Computed values

MnTl₂Br₂Cl₂ [C2/m, No. 12]
functional: r2SCAN+U+rVV10 shifted to the HSE06 gap
refractive index (589 nm, 21° from c): 2.08
real part of the refractive index for E ∥ b at 589 nm: 2.14
principal refractive index at 589 nm (48° from a): 2.15

LaCa₂BaTe₄ [P2/m, No. 10]
functional: r2SCAN+rVV10
occupied Te 5s band center relative to the Fermi level: -11.97 eV
number of electrons in occupied 5p states per Te atom: 5.1
occupied Te 5p band center relative to the Fermi level: -3.62 eV

ScZr3Co2 [Pmc21]
functional: r2SCAN
magnetization M: 0.00 Bohr magnetons per atom

AgZr₆C₄ [Cmcm, No. 63]
functional: r2SCAN
Im ε_inter at ħω = 3 eV: 12
Im ε_inter at ħω = 5 eV: 9.0

Gd2ZnO4 [C2/m]
functional: r2SCAN
second-order elastic constant C11: 232 GPa
second-order elastic constant C12: 105 GPa
second-order elastic constant C13: 91.9 GPa
second-order elastic constant C22: 176 GPa
second-order elastic constant C23: 82.5 GPa
second-order elastic constant C33: 219 GPa

InIrCa₃ [Fmmm, No. 69]
functional: r2SCAN
CIELAB lightness: 80
CIE a*: -1
b*: 10
C*: 10

Pt₃NiY₂Si₄ [P-4m2, No. 115]
functional: r2SCAN
g(E_F): 0.48 per eV per atom

CaPd2O4 [I41/a]
functional: HSE06
calculated E_g (one spin channel): 3.09 eV

Au₃NaGe [Pa-3, No. 205]
functional: r2SCAN
ε_1 at 633 nm: -4.3
Im(ε) at 633 nm: 23

Ga₃Cr₄Zr₂N₃ [C2/c, No. 15]
functional: r2SCAN
number of electrons in occupied 4d states per Zr atom: 2.8
occupied Zr 4d band center relative to the Fermi level: -3.30 eV
number of electrons in occupied 3d states per Cr atom: 4.8
occupied Cr 3d band center relative to the Fermi level: -2.91 eV
number of electrons in occupied 4s states per Ga atom: 1.0
occupied Ga 4s band center relative to the Fermi level: -7.91 eV

CuC₁₀N₄H₄S₄Cl₂ [P-1, No. 2]
functional: r2SCAN+rVV10
elastic shear modulus: 9.6 GPa
Young's modulus of elasticity: 24.6 GPa
Poisson's ratio ν: 0.28
ρ: 2.21 g/cm3
bulk modulus −V(∂P/∂V): 14.6 GPa
universal anisotropy index (5G_V/G_R + K_V/K_R − 6): 4.8

Au₄CuCa [C2/m, No. 12]
functional: r2SCAN
Im ε_inter at ħω = 3 eV: 8.8
Im ε_inter at ħω = 5 eV: 5.4